Computed values

We ran PBE on rhombohedral Mg₂Zn₂SnGe₃O₁₂ in R3 and found that its mixing energy relative to MgZnSn₂O₆ and MgZnGe₂O₆ in the R3 structure is 15.58 meV/atom.
When rhombohedral MgZnSnGeO₆ in R3 is calculated with PBE, the mixing energy relative to MgZnSn₂O₆ and MgZnGe₂O₆ in the R3 structure is 14.61 meV/atom.